{"compound": "low quartz (SiO2)", "system": "(N_O–B_Si) defect complex, charge 0, spin 1, about C1 symmetry, nucleus: B with 3 O at 1.42 to 1.43 Å and 1 N at 1.63 Å, part of the defect, 1.63 Å from the atom with the most spin", "method": "r²SCAN on HSE06 geometries", "remark": "the ground state is unsure; HSE06, which gave the structure, may spread the hole too far", "CQ(¹¹B) [MHz]": 1.32, "Voronoi spin population of the atom [electrons]": -0.023}
{"compound": "clean (110) facet of Mo", "system": "HfCl4 adsorbed, surface cell area 1.12 nm², p = 10 Pa", "method": "transition-state theory on optB88-vdW//r²SCAN+rVV10", "remark": "not checked against measurements", "log10 of the equilibrium fractional coverage by the intact molecule at 250 °C, ignoring reactions": 0.0}
{"compound": "gas-phase dissociative electron attachment e⁻ + MoCl5(NHMe) → MoCl4(NHMe) + Cl⁻", "method": "PBE0-D3(BJ)//ωB97X-D3(BJ)", "remark": "not checked against measurements", "thermochemical threshold at 0 K [eV]": -2.23}
{"compound": "gaseous NbH3", "system": "name: niobium trihydride", "method": "CCSD(T)//ωB97X-D3(BJ)", "remark": "not checked against measurements; a structure keeps a stray imaginary mode", "ionisation energy (vertical) [eV]": 8.26, "IP_ad [eV]": 7.99, "EA_v [eV]": 1.24, "adiabatic electron affinity (AEA) [eV]": 1.38}